First-principles data

Crystal & System & Theory & Hirshfeld charge on the Si atom [e] & Hirshfeld charge on each Br atom [e] & Hirshfeld spin population on the Si atom & Hirshfeld spin population on each Br atom \\
\hline
gaseous SiBr2⁻ & doublet, anion of: dibromosilylene & ωB97X-D3(BJ) & -0.27 & -0.36 & 0.83 & 0.09 \\